Calculated properties

We ran r2SCAN+U on YCoF₆ (space group C2) and found that its electron density-of-states effective mass is 29 m₀, its conduction-band effective DOS at 300 K is 4e+21 per cm³, its ΔE to next CB (same spin) is 0.17 eV, its hole mass is 13 m₀, its density of states effective mass of holes is 9.7 m₀ and its effective density of states in the valence band at 300 K is 7.6e+20 per cm³.

We ran r2SCAN meta-GGA on SrCd₂ZnF₈ (space group P-1) and found that its electron density-of-states effective mass is 0.48 m₀, its conduction-band effective DOS at 300 K is 8.4e+18 per cm³, its energy separation to the next conduction band is 2.78 eV, its hole mass is 8.4 m₀, its density of states effective mass of holes is 9.4 m₀ and its effective density of states in the valence band at 300 K is 7.2e+20 per cm³.